Simulation summary

- B-Nb2O5, Rh atom occupying a Nb lattice site: r2SCAN with HSE06 band edges (remark: a charge may not be stable; such peaks were too low in GaN) vertical emission energy for radiative electron capture by the 0 state 1.37 eV
- Si2CN4 [Aea2], Be on Si's site: r2SCAN with HSE06 band edges + a polaron self-interaction correction (remark: such peaks were too low in GaN) vertical emission energy for radiative electron capture by the -1 state 2.50 eV
- 2H-MoTe2 [No. 194], Ca atom occupying a Mo lattice site: r2SCAN+rVV10 with HSE06 band edges (remark: such peaks were too low in GaN) PL band maximum ħω_max for radiative capture of a VBM hole in charge state -2 0.82 eV
- MgAl2O4 spinel [Fd-3m], Br on O's site: r2SCAN with HSE06 band edges (remark: the carriers may be the host's own; a charge may not be stable; such peaks were too low in GaN; this method missed its lab check on levels) vertical emission energy for radiative electron capture by the +2 state 5.97 eV
- magnesium cadmium telluride (Mg3CdTe4) [No. 215], Ti atom occupying a Cd lattice site, an ordered alloy: r2SCAN+rVV10 with HSE06 band edges (remark: such peaks were too low in GaN; this method missed its lab check on levels) vertical emission energy for radiative electron capture by the +1 state 1.18 eV
- hafnium zirconium oxide (HfZrO4) [No. 2], Sr atom occupying a Zr lattice site, an ordered alloy: r2SCAN with HSE06 band edges + a polaron self-interaction correction (remark: a charge may not be stable; such peaks were too low in GaN) vertical emission energy for radiative electron capture by the -1 state 2.68 eV
- 3R-MoS2, K atom occupying a Mo lattice site: r2SCAN+rVV10 with HSE06 band edges (remark: such peaks were too low in GaN) PL band maximum ħω_max for radiative capture of a VBM hole in charge state -2 0.79 eV
- magnesium zinc oxide (MgZnO2) [No. 26], Mn atom occupying a Zn lattice site, an ordered alloy: r2SCAN with HSE06 band edges (remark: such peaks were too low in GaN; this method missed its lab check on levels) vertical emission energy for radiative electron capture by the +1 state 0.82 eV
- O4SiZr [No. 141], Sn atom occupying a Si lattice site: r2SCAN with HSE06 band edges (remark: such peaks were too low in GaN) PL band maximum ħω_max for radiative capture of a VBM hole in charge state -2 3.60 eV
- orthorhombic S3Sb2, Mo atom occupying a Sb lattice site, on the 4c site with 5 S neighbours at a mean 2.70 Å: r2SCAN+rVV10 with HSE06 band edges (remark: a charge may not be stable; such peaks were too low in GaN) vertical emission energy for radiative electron capture by the +1 state 0.80 eV